First-principles data

According to r²SCAN, a (110) surface slab of Zr₃RhN (around 9 Å in thickness, indices relative to the ordered structure's axes, outermost Zr exchanged for Sn) has a work function of 4.3 eV.